Calculated properties

HfTi2Sb (hafnium titanium antimonide) (space group Cmcm, No. 63), (010) facet, 10.0 Å thick film / r2SCAN meta-GGA / mean nearest-neighbour (NN) spacing: 2.786 Å / vertical distance between the film's topmost and bottommost nuclei: 6.680 Å / separation of the closest pair of atoms: 2.785 Å
FeAlGe (space group P4/nmm), (001) surface, 10.9 Å film / r2SCAN meta-GGA / mean nearest-neighbour (NN) spacing: 2.420 Å / vertical distance between the film's topmost and bottommost nuclei: 8.396 Å / separation of the closest pair of atoms: 2.387 Å
(0001) intermetallic Sc2Hf2Zr surface (space group R-3m, No. 166), 13.0 Å thick film / r2SCAN meta-GGA / mean nearest-neighbour (NN) spacing: 3.122 Å / vertical distance between the film's topmost and bottommost nuclei: 10.56 Å / separation of the closest pair of atoms: 3.103 Å
HgSe2Te (space group C2/m, No. 12), sheet, number of layers: 3 / HSE06+D3 / mean nearest-neighbour (NN) spacing: 2.570 Å / out-of-plane distance between the outermost atoms: 10.38 Å / mean interlayer d-spacing: 3.881 Å
YNiO3 (yttrium nickel oxide) (space group Pnma, No. 62), (001) facet, 7.7 Å thick film / r2SCAN meta-GGA / mean nearest-neighbour (NN) spacing: 1.954 Å / vertical distance between the film's topmost and bottommost nuclei: 6.823 Å / separation of the closest pair of atoms: 1.850 Å
intermetallic Rh4Pd, (001) film, ~14 Å thick ({110} of the parent cubic lattice), outermost Rh replaced by Ir / DFT (PBEsol) / mean nearest-neighbour (NN) spacing: 2.599 Å / out-of-plane distance between the outermost atoms: 11.90 Å / substituent–host NN distance in the slab: 2.550 Å
HfNiSi2 (space group P4/nmm), (100) surface, 11.0 Å film / r2SCAN meta-GGA / mean nearest-neighbour (NN) spacing: 2.423 Å / vertical distance between the film's topmost and bottommost nuclei: 9.506 Å / separation of the closest pair of atoms: 2.174 Å
(100) intermetallic Fe2Co2Ni surface (space group I4mm, No. 107), 7.4 Å thick film / DFT (PBEsol) / mean nearest-neighbour (NN) spacing: 2.372 Å / vertical distance between the film's topmost and bottommost nuclei: 5.998 Å / separation of the closest pair of atoms: 2.291 Å